{"formula": "aluminum nitride", "case": "(Ge_Al + H_i) complex, charge +1, spin 1/2, about Cs symmetry, nucleus: Al with 4 N at 1.88 to 1.96 Å and 1 H at 1.99 Å, 1.99 Å from the atom with the most spin, mean of 2 alike", "xc": "HSE06", "remark": "this charge is never the stable one; the isotropic part lacks core polarization", "smallest-magnitude principal component of A(²⁷Al) [MHz]": -10.8, "intermediate-magnitude principal component of A(²⁷Al) [MHz]": -14.6, "largest-magnitude principal value of the ²⁷Al hyperfine tensor [MHz]": -14.6}